Calculations on chalcopyrite LiGaSe2 with vdW-DF-C09 (remark: doubtful: it includes the strain energy of another functional's geometry) yield a formation enthalpy of -0.9 eV per atom.
With GGA-PBEsol, we obtain for In7P2AsSb4 (R3m) a formation enthalpy of -0.1 eV per atom.
Calculations on Na2ZnSnSe4 (I-42m) (under 1 GPa pressure) with LMBJ yield a directionally averaged hole effective mass (harmonic mean) of 0.755 m₀.
With r²SCAN, we obtain for Y3SnN (Pm-3m) a G_Hill of 65.07 GPa, an E_VRH of 159.2 GPa, an elastic constant C11 of 186.7 GPa, an elastic constant C12 of 50.23 GPa, an elastic constant C44 of 63.04 GPa and a Hill-averaged Poisson ratio of 0.223.